Simulation summary

We ran r²SCAN on Pd2CuAg5 (Pbam) and found that its volume is 15.9 Å³ per atom.

We ran r2SCAN+rVV10 on TlAgCa2Br6 (R3) and found that its basal-plane hole effective mass is 4.5 m_e and its hole effective mass along c is 3.8 m_e.

We ran r²SCAN on tetragonal AgCo₂Y₅ (I4/mcm) and found that its zz component of the Co electric-field-gradient tensor in its principal axis system is 3.33 ×10²¹ V/m², its electric field gradient asymmetry η at the cobalt nucleus is 0.33, its magnitude of e²qQ/h at the Co site is 33.8 MHz, its Co NQR frequency ν_NQR (highest line) is 7.17 MHz, its zz component of the Ag electric-field-gradient tensor in its principal axis system is 0.31 ×10²¹ V/m² and its electric field gradient asymmetry η at the silver nucleus is 0.00.

We ran r2SCAN shifted to the HSE06 gap on orthorhombic MgLiNaCl₄ (Imma) and found that its refractive index n (λ → ∞) is 1.63, its high-frequency dielectric constant is 2.65, its refractive index n (λ = 589 nm) is 1.65, its long-wavelength Δn is 0.008, its 589 nm birefringence is 0.008 and its Abbe number (ν_d) is 51.

We ran r²SCAN on orthorhombic Ni₅P₂ (Ibam) and found that its interband ε_2 at 3 eV is 9.1 and its interband ε_2 at 5 eV is 7.2.

When LaNiAgSn2 (P4/nmm) is calculated with r²SCAN, the interband ε_2 at 3 eV is 12 and the interband ε_2 at 5 eV is 7.8.

When Ni2MnSbO6 (P1) is calculated with r2SCAN+U, the number of 3d electrons per nickel atom in filled states is 8.2, the barycentre of the filled part of the Ni 3d band referenced to the valence band edge E_v is -2.99 eV, the number of 3d electrons per manganese atom in filled states is 4.9, the barycentre of the filled part of the Mn 3d band referenced to the valence band edge E_v is -3.78 eV, the number of 5s electrons per antimony atom in filled states is 0.7 and the barycentre of the filled part of the Sb 5s band referenced to the valence band edge E_v is -8.92 eV.

We ran r2SCAN+rVV10 on tetragonal SnRb₂Cl₂F₂ (I4/mmm) and found that its E_f is -2.30 eV per atom.

We ran r2SCAN+rVV10 on tetragonal AlGaNa₂Se₄ (I4̄) and found that its Bader volume averaged over Na sites is 10.5 Å³, its Bader volume averaged over Ga sites is 14.3 Å³, its Bader volume averaged over Al sites is 6.2 Å³ and its Bader volume averaged over Se sites is 40.9 Å³.

We ran r²SCAN on SrCu5Al7 (Imm2) and found that its interband ε_2 at 3 eV is 18 and its interband ε_2 at 5 eV is 6.1.

When monoclinic RhCd₂KF₈ (P2/m) is calculated with r²SCAN, the electron DOS effective mass is 1.9 m_e, the effective conduction band density of states (300 K) is 6.8e+19 cm^-3, the energy separation between the two lowest conduction bands is 0.61 eV, the effective mass (holes) is 19 m_e, the effective hole mass for density of states calculations is 17 m_e and the valence-band effective DOS at 300 K is 1.8e+21 cm^-3.

We ran r²SCAN on monoclinic Ta₂SnO₆ (C2/m) and found that its hydrostatic pressure coefficient of the energy gap is -83.8 meV/GPa, its computed band-gap deformation potential dE_g/d ln V is 7.91 eV, its computed derivative of the smallest direct gap with respect to ln V is 8.02 eV and its bulk modulus under hydrostatic loading is 94.5 GPa.